Simulation summary

Calculations on zinc-blende TlBi(110) surface (14.5 Å film) with r²SCAN (remark: doubtful: the cells may differ in a second way, such as a distortion that only some of them made, so their differences needn't come from the stated change) yield a surface energy σ of 0.21 J/m².
Calculations on W3GeSi5(100) surface (Fmm2, orthorhombic) (9.1 Å film) with PET-OMAD-S (machine-learned potential) yield a surface energy σ of 2.13 J/m².
Calculations on Al2B2N3P(010) surface (Cm, monoclinic) (5.4 Å film) with GGA-PBEsol yield a surface energy σ of 1.16 J/m².
Calculations on rock-salt titanium nitride(110) surface (Fm-3m, cubic) (10.5 Å film) with MEAM (force field) yield a surface energy σ of 3.26 J/m².
With GGA-PBEsol, we obtain for SrAg2(110) surface (Imma, orthorhombic) (4.0 Å film) a surface energy σ of 0.84 J/m².
Calculations on β-antimony tetroxide(001) surface (9.1 Å film) with MACE-MPA-0 (machine-learned potential) yield a surface energy σ of 1.20 J/m².
Calculations on WCrSi4(100) surface (C2/m, monoclinic) (15.3 Å film) with rev-vdW-DF2 (remark: doubtful: it includes the strain energy of another functional's geometry) yield a surface energy σ of 2.60 J/m².
With r²SCAN, we obtain for Sc2GaN3(010) surface (Immm, orthorhombic) (8.9 Å film) (remark: doubtful: it includes the strain energy of another functional's geometry) a surface energy σ of 1.09 J/m².
Calculations on the (110) surface of B2 CoAl (Pm-3m) (11.9 Å film) with LDA yield a surface energy σ of 2.52 J/m².
Calculations on the (010) surface of MoSi2C3 (Imm2) (4.8 Å film) with GGA-PBE (remark: doubtful: it includes the strain energy of another functional's geometry) yield a surface energy σ of 1.60 J/m².
With CHGNet 0.3.0 (machine-learned potential), we obtain for Ge2SeTe(010) surface (Cm, monoclinic) (8.1 Å film) a surface energy σ of 0.13 J/m².
With optB88-vdW, we obtain for Si2CGe(11-20) surface (P3m1, trigonal) (5.2 Å film) (remark: doubtful: it includes the strain energy of another functional's geometry) a surface energy σ of 1.20 J/m².